Calculated properties

We ran r2SCAN on an O atom (bonded to 3 In and 1 Ga; 2.57 Å from the defect) at an O vacancy holding one H (charge +1; as H on metal; the missing O was bonded to 2 In and 2 Ga; nearest metals In at 2.0 Å, Ga at 2.3 Å, In at 2.3 Å, Ga at 2.4 Å and In at 2.9 Å) in amorphous multicomponent oxide with In, Ga and Zn cations in a mole ratio of 3:2:1 (remark: not checked against measurements; a learned potential made the glass; without the cell's charged background, about 0.2 eV higher per unit of positive charge; with the core hole its sign may differ) and found that its initial-state O 1s binding-energy shift (relative to its element's mean in the defect-free film) is 0.75 eV and its initial-state O 1s binding-energy shift (relative to the same atom without the defect) is 0.09 eV.

We ran RPBE on interstitial O at the asymmetric 77° grain boundary (9 -5 -4 -3)/(-3 8 -5 -7) in hcp Ru (site ranked 2 of 116 from the most stable by a learned potential, 1.09 solute atoms per nm²) (remark: not checked against measurements) and found that its segregation energy from its most stable site in bulk Ru (negative if bound) is -2.21 eV.

When a N antisite on the Si site in β-silicon nitride in P6$_{3}$/m (M$_{tot}$ = 1 μ_B at q = 0, M$_{tot}$ = 0 μ_B at q = -1, metastable state at q = -1) is calculated with r2SCAN (remark: from an extrapolated curve; such barriers missed their lab check, and real ones can be far lower), the classical capture barrier from the configuration-coordinate curves (hole capture at charge -1) is 0.48 eV.

We ran unimolecular rate theory on ωB97M(2)//PBE0-D3(BJ) on gaseous MoF3 (10 Pa mixed with 100 Pa of N$_{2}$) (remark: the same calculation in ωB97M-V missed its lab check on main-group rates) and found that its log10 of an upper bound on the total one-step unimolecular decomposition rate in s⁻¹ (100 °C) is -59.1, its log10 of an upper bound on the total one-step unimolecular decomposition rate in s⁻¹ (200 °C) is -43.8, its log10 of an upper bound on the total one-step unimolecular decomposition rate in s⁻¹ (300 °C) is -34.0 and its log10 of an upper bound on the total one-step unimolecular decomposition rate in s⁻¹ (400 °C) is -27.1.

We ran r²SCAN+rVV10 on wurtzite GaN with Ca on 4.17% of the cation sites and Si on 4.17% of the cation sites (stress-free, one quasi-random Ga44Ca2Si2N48 cell, uniform polarization reversal through the layered hexagonal structure) and found that its mean travel of the anions relative to the cations is 1.277 Å and its effective charge of an anion over its travel is -2.97 e.

When gaseous Si(NHSiMe3)⁺ (singlet, cation of: (trimethylsilylamido)silicon) is calculated with ωB97X-D3(BJ), the Si-N distance (center to ligand) is 1.637 Å.

We ran scalar-relativistic r²SCAN on the N–Sc pair (neutral atoms, isolated) (lowest-energy state found, classical scattering from the repulsive branch, N incident on Sc at rest, as a function of laboratory energy) (remark: not checked against measurements) and found that its nuclear stopping cross section (at 131 eV) is 93.4 eV Å².

We ran r²SCAN+rVV10 on the band of the Si-H stretch of SiH bonded to two Ge and Si (mixed with the Si-H stretch of SiH bonded to Ge and two Si; 2 modes per cell) on Si0.5Ge0.5(100)-(2×1), with one H on each dimer atom (1.2 nm² cell) (remark: one random arrangement of the alloy) and found that its mean length of the stretching bonds is 1.492 Å, its Cartesian force constant between the bond's two atoms (along the bond) is 16.2 eV/Å² and its share of the named motion in the band is 68 %.

When an I atom (bonded to 3 Cu of the surface) of adsorbed atomic I on bare Cu(111) (coverage 1.14 per nm²) is calculated with RPBE ΔSCF on r²SCAN+rVV10 geometries (remark: its lab check passed, but had no case like this), the core-level I 3d5/2 binding energy (from the Fermi level, calibrated to one measured line) is 619.48 eV.

When an In atom (neighbours O at 2.04, 2.13, 2.19, 2.20 and 2.24 Å; nearest metal Ga at 3.13 Å; 2.39 Å from the defect) at an O vacancy (charge +1; the missing O was bonded to 1 In, 1 Ga and 2 Zn; nearest metals Ga at 1.9 Å, Zn at 2.3 Å, In at 2.4 Å, Zn at 2.4 Å and In at 3.6 Å) in amorphous InGaZnO$_{4}$ (a-InGaZnO$_{4}$) is calculated with HSE06 on r²SCAN geometries (remark: a learned potential made the glass; it may ionize in a larger cell; this form is never the stable one in HSE06), the net s spin on the atom (in its PAW sphere) is 0.006 electrons, the net p spin on the atom (in its PAW sphere) is 0.004 electrons and the net d spin on the atom (in its PAW sphere) is 0.003 electrons.

When the Zr interstitial in silicon (spin magnetic moments of 2 and 3 μB in charge states +2 and +1, respectively) is calculated with r2SCAN (remark: the spin is unsure; this method missed its lab check), the transition level above valence band (+2/+1) is 0.03 eV and the transition level below conduction band (+2/+1) is 0.74 eV. Measurements on Si (Fd-3m) find a defect level above the valence band of 0.32 eV (for Zr, double donor, interstitial, activation energy) and a defect level above the valence band of 0.32 eV (single crystal, for Zr, double donor, interstitial Zr, DLTS).

We ran r²SCAN+rVV10//rev-vdW-DF2 on the CN/ScSi(010) adlayer (Sc/Si-terminated substrate, cell axes c < a < b) (periodic surface cell of 1.16 square nanometres) (remark: not checked against measurements) and found that its mean formation energy per adsorbate (0.9 per nm², against CH4(g), NH3(g) and H2(g)) is 1.44 eV, its mean formation energy per adsorbate (3.4 per nm², against CH4(g), NH3(g) and H2(g)) is 1.54 eV, its mean formation energy per adsorbate (4.3 per nm², against CH4(g), NH3(g) and H2(g)) is 1.67 eV, its mean formation energy per adsorbate (5.2 per nm², against CH4(g), NH3(g) and H2(g)) is 1.81 eV and its mean formation energy per adsorbate (6.9 per nm², against CH4(g), NH3(g) and H2(g)) is 2.16 eV.

We ran r²SCAN on r²SCAN+rVV10 geometries on intact adsorbed SiF4 on hydroxylated m-HfO$_{2}$(-111) with terminal and bridging OH coverages of 2.3 and 2.3 nm⁻² (areal coverage of 0.76 per square nanometer) and found that its shift of the vacuum level by the adsorbate (relative to the adsorbate-free surface) is 0.48 eV.

When free-standing wz-AlN(10-10) (bulk space group P6_3mc, thickness of 6 cation layers) (2×1 in-plane cell, uptake of 3 HF per face per 31 Å²) is calculated with r²SCAN+rVV10 (remark: not checked against measurements), the effective coordination number in cation layer 1 (counted from the surface, mean of both faces) is 3.9, the effective coordination number in cation layer 2 (counted from the surface, mean of both faces) is 4.0 and the effective coordination number in cation layer 3 (counted from the surface, mean of both faces) is 4.0.

We ran RPBE//r²SCAN+rVV10 on the reaction Si2H6(g) → SiH3* + SiH3* (dissociative adsorption) at two bonded surface atoms (bare Ge and bare Ge) on otherwise hydrogen-covered germanium (110) surface (1.36 nm² simulation cell) (remark: not checked against measurements) and found that its adsorption energy before reaction (negative if bound) is 0.25 eV and its reaction energy (from the separated reactants to the product) is -0.78 eV.

When Mo_6 cluster adsorbed on Co(0001) is calculated with RPBE (remark: the same calculation in r2SCAN+rVV10 missed its lab check; reactions weren't searched for, so a lower one may exist), the energy of a form that breaks surface bonds, relative to the lowest intact form is -0.27 eV.